DFT results

Formula; Symmetry; Functional; Result
Li2RuVO6; R3; r2SCAN+rVV10; atomic volume 9.4 Å³ per atom
Cs5Sr2F9; C2/m; r²SCAN; ρ 4.29 g cm⁻³